NiPdGe [P4/nmm] by r²SCAN -> shear modulus μ 58 GPa, Young's modulus E 157 GPa
PbTe2 [I4/mcm] by r²SCAN -> shear modulus μ 16 GPa, Young's modulus E 42 GPa
HfRhP [Pnma] by r²SCAN -> shear modulus μ 109 GPa, Young's modulus E 281 GPa
Y3CuO6 [P-1] by r²SCAN+U -> shear modulus μ 68 GPa, Young's modulus E 178 GPa